Simulation summary

P1 Sb1 Sn1 Zn1 [Cc] by MACE-MPA-0+D3(BJ) (machine-learned potential) => energy of mixing from ZnSnSb2 and ZnSnP2 in the I-42d structure 18.20 meV/atom